{"formula": "alpha-GaN", "case": "B-Mn pair (BGa–MnGa), charge -1, spin 5/2, about C1 symmetry, nucleus: Ga with 4 N at 1.90 to 1.96 Å, 3.24 Å from the atom with the most spin", "xc": "DD-PBE0 on HSE06 geometries", "⁶⁹Ga quadrupolar coupling constant CQ [MHz]": -12.9, "site spin magnetisation (Voronoi-cell integration) [electrons]": 0.010}